According to r²SCAN+rVV10, the reaction N-H* + ZrCl4 → N-ZrCl3* + HCl (first ligand exchange) on TiN(111), with a full layer of NH in the places of the next N (0.93 nm² cell) has a R(H-Cl) in the transition-state geometry, new bond of 1.44 Å, a R(Zr-N) in the transition-state geometry, new bond of 2.21 Å, a transition-state interatomic distance of the N–H bond broken in the reaction of 1.52 Å, a transition-state interatomic distance of the Zr–Cl bond broken in the reaction of 3.31 Å and a lower limit of the transition-state imaginary frequency of 278 cm^-1.
According to r²SCAN+rVV10, the reaction AsH3(g) + Cl* → AsH2* + HCl(g) (exchange with a surface group; the molecule's H atom bonds to the surface group's Cl atom, and the rest of the molecule stays on the surface) at a surface Ga atom on otherwise uncovered (110) surface of GaSb (a neighbouring Sb bears H, 1.58 nm² cell) has a R(H-Cl) in the transition-state geometry, new bond of 1.31 Å, a transition-state interatomic distance of the As–H bond broken in the reaction of 2.85 Å, a transition-state interatomic distance of the Ga–Cl bond broken in the reaction of 2.74 Å and a lower limit of the transition-state imaginary frequency of 256 cm^-1.